With LAK on r²SCAN geometries, we obtain for an In atom (bonded to 5 O at 2.05 to 2.27 Å) in In-Ga-Zn oxide (amorphous, 3:2:1 metal atomic ratio) (sample 4, generated by quenching, no defect introduced) (remark: such values missed their lab check, which had only other elements; a learned potential made the glass) a ¹¹⁵In NMR quadrupolar coupling parameter C_Q of 149 MHz. With r²SCAN, we obtain for an In atom (with a share of the trapped electrons; neighbours O at 2.18, 2.21, 2.22 and 2.22 Å; H at 2.14 Å; nearest metal Ga at 2.60 Å; 1.55 Å from the defect) at an O vacancy holding one H (charge -1; as H on metal; the missing O was bonded to 1 In, 2 Ga and 1 Zn; nearest metals In at 1.6 Å, Ga at 2.0 Å, Ga at 2.1 Å, Zn at 2.7 Å and Ga at 3.5 Å) in amorphous In-Ga-Zn oxide (In:Ga:Zn = 2:3:1) (remark: such values missed their lab check, which had only other elements; a learned potential made the glass; it may ionize in a larger cell; metals trap two of the electrons, and in HSE06 such forms are almost never as stable as charge +1) a ¹¹⁵In NMR quadrupolar coupling parameter C_Q of -230 MHz and a ηQ of 0.55.